## CuTiBr₆ in P-42₁m, no. 113
r2SCAN+rVV10 results
cell volume per atom: 30.6 Å3/atom

## NiAlSi in I4/mmm, no. 139
r2SCAN results
cell volume per atom: 13.8 Å3/atom

## MnCr₂O₆ in P-1, no. 2
r2SCAN+U results
cell volume per atom: 9.9 Å3/atom

## Mn₅Au₃Ga in C2, no. 5
r2SCAN results
cell volume per atom: 15.8 Å3/atom

## ordered TiNiGe₀.₅Si₀.₅ in P-4m2, no. 115
r2SCAN results
cell volume per atom: 14.5 Å3/atom

## BaGd2O2F4 in P-3m1
PBE results
cell volume per atom: 15.9 Å3/atom

## BiTiSbO₆ in P312, no. 149
r2SCAN+rVV10 results
cell volume per atom: 12.9 Å3/atom

## YAgSe₂ in P2₁2₁2₁, no. 19
r2SCAN results
cell volume per atom: 24.9 Å3/atom

## LiMgF3 in R-3
r2SCAN results
cell volume per atom: 10.0 Å3/atom

## Sc₂OS in P6₃/mmc, no. 194
PBE results
cell volume per atom: 14.3 Å3/atom

## CsC₆P in C2/m, no. 12
r2SCAN+rVV10 results
cell volume per atom: 17.9 Å3/atom

## ordered Cs₀.₇₅Li₀.₂₅Sn in Cmcm, no. 63
r2SCAN results
cell volume per atom: 41.5 Å3/atom

## Zr₃S₄ in Pm-3m, no. 221
r2SCAN+rVV10 results
cell volume per atom: 19.6 Å3/atom

## CeCo₁₁Os in Imm2, no. 44
PBE results
cell volume per atom: 12.6 Å3/atom

## InCr3S6 in R-3
r2SCAN results
cell volume per atom: 19.5 Å3/atom

## TaNiP in Pnma, no. 62
PBE results
cell volume per atom: 13.0 Å3/atom

## h-lithium borohydride
r2SCAN results
cell volume per atom: 9.1 Å3/atom

## KV₂O₄ in P2₁/m, no. 11
r2SCAN+U results
cell volume per atom: 13.6 Å3/atom

## AgVCl₄ in Fdd2, no. 43
r2SCAN+rVV10 results
cell volume per atom: 21.8 Å3/atom

## La₄Ga₉Ge in Amm2, no. 38
r2SCAN results
cell volume per atom: 22.6 Å3/atom

## BaRh6B4 in P6/mmm
r2SCAN results
cell volume per atom: 14.4 Å3/atom

## NdNi₂O₄ in I4₁/a, no. 88
PBE results
cell volume per atom: 11.5 Å3/atom

## BaSrRhH5 in P4/nmm
r2SCAN results
cell volume per atom: 15.1 Å3/atom

## Rb₃Mn₂Sb₂F₁₃ in C2/m, no. 12
r2SCAN+U results
cell volume per atom: 16.5 Å3/atom